First-principles data

Crystal & Symmetry & Case & Method & Result \\
\hline
Ag3In & I4/mmm & - & GGA-PBEsol & resistivity times mean free path, ρλ (in the basal plane) 8.808 10⁻¹⁶ Ω m²; resistivity times mean free path, ρλ (along c) 8.868 10⁻¹⁶ Ω m² \\
ZrLaN$_{2}$ & R$\bar{3}$m, no. 166 & at the lattice parameters of YZrN$_{2}$ & GGA-PBEsol & resistivity times mean free path, ρλ (in the basal plane) 13.46 10⁻¹⁶ Ω m²; resistivity times mean free path, ρλ (along c) 10.80 10⁻¹⁶ Ω m² \\
Ag$_{3}$Mg & I4/mmm, no. 139 & - & DFT-LDA & resistivity times mean free path, ρλ (in the basal plane) 9.152 10⁻¹⁶ Ω m²; resistivity times mean free path, ρλ (along c) 8.452 10⁻¹⁶ Ω m² \\
SrIrZnGa & R3m & - & GGA-PBEsol & resistivity times mean free path, ρλ (in the basal plane) 11.88 10⁻¹⁶ Ω m²; Poisson's ratio (Hill average) 0.346; longitudinal speed of sound in a polycrystal 3.601 km/s; transverse speed of sound in a polycrystal 1.747 km/s; elastic Debye temperature 208.6 K \\
ordered Hf$_{0.2}$Zr$_{0.8}$ & I4/m, no. 87 & - & GGA-PBEsol & resistivity times mean free path, ρλ (in the basal plane) 6.719 10⁻¹⁶ Ω m²; resistivity times mean free path, ρλ (along c) 6.448 10⁻¹⁶ Ω m²; Poisson's ratio (Hill average) 0.337; longitudinal speed of sound in a polycrystal 4.237 km/s; transverse speed of sound in a polycrystal 2.103 km/s; elastic Debye temperature 250.4 K \\
β-Sn & I41/amd & - & optB86b-vdW & resistivity times mean free path, ρλ (in the basal plane) 8.024 10⁻¹⁶ Ω m²; resistivity times mean free path, ρλ (along c) 9.441 10⁻¹⁶ Ω m² \\
LaScNi2Ga2 & P-3m1 & - & GGA-PBEsol & resistivity times mean free path, ρλ (in the basal plane) 14.44 10⁻¹⁶ Ω m²; resistivity times mean free path, ρλ (along c) 15.82 10⁻¹⁶ Ω m²; Poisson's ratio (Hill average) 0.408 \\
Co$_{2}$NiSiGe & P$\bar{6}$m2, no. 187 & - & GGA-PBEsol & resistivity times mean free path, ρλ (in the basal plane) 9.524 10⁻¹⁶ Ω m²; resistivity times mean free path, ρλ (along c) 15.95 10⁻¹⁶ Ω m²; Poisson's ratio (Hill average) 0.325; longitudinal speed of sound in a polycrystal 6.373 km/s; transverse speed of sound in a polycrystal 3.245 km/s; elastic Debye temperature 473.7 K \\
Co$_{2}$MgB$_{2}$ & I4/mmm, no. 139 & - & GGA-PBEsol & resistivity times mean free path, ρλ (in the basal plane) 16.02 10⁻¹⁶ Ω m²; resistivity times mean free path, ρλ (along c) 43.44 10⁻¹⁶ Ω m²; Poisson's ratio (Hill average) 0.256; longitudinal speed of sound in a polycrystal 7.852 km/s; transverse speed of sound in a polycrystal 4.494 km/s; elastic Debye temperature 700.6 K \\
SnMo$_{3}$ & P4/mmm, no. 123 & - & GGA-PBEsol & resistivity times mean free path, ρλ (in the basal plane) 6.928 10⁻¹⁶ Ω m²; resistivity times mean free path, ρλ (along c) 6.446 10⁻¹⁶ Ω m² \\
RhAlMo$_{2}$ & I4/mmm, no. 139 & - & GGA-PBEsol & resistivity times mean free path, ρλ (in the basal plane) 7.423 10⁻¹⁶ Ω m²; resistivity times mean free path, ρλ (along c) 10.37 10⁻¹⁶ Ω m² \\
LaNa$_{2}$Ba & P4/mmm, no. 123 & at the lattice parameters of BaCa$_{2}$La & GGA-PBEsol & resistivity times mean free path, ρλ (in the basal plane) 13.22 10⁻¹⁶ Ω m²; resistivity times mean free path, ρλ (along c) 26.52 10⁻¹⁶ Ω m² \\